Simulation summary

CoIn₈ (space group P6̄2m) by PET-OMat-S (machine-learned potential) => C11 34.50 GPa, C12 35.38 GPa, C13 27.65 GPa, C33 47.45 GPa, C44 10.55 GPa
Au₃Ni₅ (space group I4̄m2), spin-restricted by DFT (PBEsol) => DOS within ~0.4 eV of EF 1.969 states/eV per atom, ΔE relative to the ferromagnetic (FM) start 24.35 meV per Ni atom
Co₃Pd (space group Imm2) by EAM (force field) (remark: without LO-TO splitting) => highest-frequency Γ mode without LO–TO splitting 291 cm⁻¹
HfCrRuAl (space group F4̄3m), under biaxial strain of +2.4% in the (111) plane by hybrid DFT (HSE06) => calculated band gap 0.24 eV
Lu2RhCuGe4 (space group Amm2), -2% uniaxial strain along [010] by DFT (PBEsol) => DOS within ~0.2 eV of EF 0.295 states/eV per atom, energy difference ΔE with respect to the unstrained lattice 1.557 meV atom⁻¹, tension-positive uniaxial stress -1.498 GPa
Sc₃Zn₂In (space group P4/mmm) by PET-OMat-S (machine-learned potential) => lowest ω_opt(Γ) (< 0 if imaginary) 85.47 cm⁻¹
LaScPtPdZn₄ (space group Amm2) by hybrid DFT (HSE06) (remark: doubtful: it relaxed to a cell whose proportions differ from the given one's by over 8%) => DOS within ~0.2 eV of EF 0.357 states/eV per atom
Nb₃Ru (space group Pm3̄n), under uniaxial strain of +0.5% in the [111] direction by PET-OMAD-S (machine-learned potential) => energy difference ΔE with respect to the unstrained lattice 0.213 meV atom⁻¹, tension-positive uniaxial stress 0.810 GPa
Sc₆YGaN₈ (space group C2) by hybrid DFT (HSE06) => calculated band gap 1.35 eV
BaCaSn₂O₆ (space group P4/mmm) by HSE06@PBE => calculated band gap 2.99 eV
Nb₂MoS₆, ultrathin sheet by hybrid DFT (HSE06) (remark: doubtful: this k-mesh is coarse for a metal) => electron work function 6.31 eV
MoPt₄ (space group I4/m) by WC => DOS within ~0.2 eV of EF 0.930 states/eV per atom
W3Si2 (space group P4/mbm), +2% biaxial strain in the (001) plane, other dimensions held by PET-OMat-S (machine-learned potential) => energy difference ΔE with respect to the unstrained lattice 16.70 meV atom⁻¹, average in-plane stress (σxx + σyy)/2 (tensile > 0) 8.867 GPa
Cd₃MnS₃Se (space group Amm2) by DFT (r2SCAN) => magnetic moment 0.62 μB per atom
Ge₇S₂SeTe₄ (space group R3m) by SevenNet-l3i5 (machine-learned potential) (remark: without LO-TO splitting) => highest-frequency Γ mode without LO–TO splitting 238 cm⁻¹
CsGeI2Br (space group Pmmm) by PBEsol+D3(BJ) => hole effective mass (harmonic mean over directions) 0.260 m_0